We ran r2SCAN meta-GGA on AlAs (P42/mnm) and found that its static dielectric constant κ is 9.9. When AlAs (zincblende, F-43m) is measured, the static permittivity is 10.1 (298 K).

When BaNi(SO$_4$)$_2$ (C2/m) is calculated with r²SCAN+U and HSE06, the static dielectric constant κ is 7.8.

We ran r²SCAN and r²SCAN+rVV10 on BaLaCuTe$_3$ (Cmcm) and found that its static dielectric constant κ is 14.9.

We ran r²SCAN and r²SCAN+rVV10 on CdCl2-type CdBr$_2$ and found that its static dielectric constant κ is 7.4. Measurements on it find a static permittivity of 8.6 (C19).

We ran r2SCAN meta-GGA on CdGeAsP (I2$_1$2$_1$2$_1$) and found that its static dielectric constant κ is 14.8.

When SiO2 (C222) is calculated with r2SCAN meta-GGA, the static dielectric constant κ is 3.3. Measurements on SiO2 (amorphous, vitreous silica) find a static permittivity of 3.8 (293 K).

We ran r²SCAN+U and HSE06 on LaCr(PO4)2 (P-3) and found that its static dielectric constant κ is 19.0.

We ran r2SCAN meta-GGA on Lu$_5$Y$_{11}$O$_{24}$ (P1) and found that its static dielectric constant κ is 12.8.

When Rb$_2$PdTe$_2$ (Immm) is calculated with r²SCAN and r²SCAN+rVV10, the static dielectric constant κ is 9.4.

We ran r²SCAN and r²SCAN+rVV10 on Ca4As2Se (Fd-3m) and found that its static dielectric constant κ is 9.0.

When FeSeS (Pmn21) is calculated with r2SCAN meta-GGA, the static dielectric constant κ is 21.2.

We ran r2SCAN meta-GGA on Sr2TeF2 (I4/mmm) and found that its static dielectric constant κ is 11.4.

We ran r2SCAN meta-GGA on Bi4V2O11 (P-1) and found that its static dielectric constant κ is 42.4. Measurements on Bi4V2O11 (phase not stated) find a static permittivity of 63 (ceramic, combustion-synthesised).

We ran r²SCAN+U and HSE06 on AlCrW2O8 (P2/c) and found that its static dielectric constant κ is 17.7.

We ran r²SCAN and HSE06 on GdCuO$_3$ (Pnma) and found that its static dielectric constant κ is 14.3.

When BiCrO$_3$ (C2/c) is calculated with r²SCAN+U and HSE06, the static dielectric constant κ is 38.0.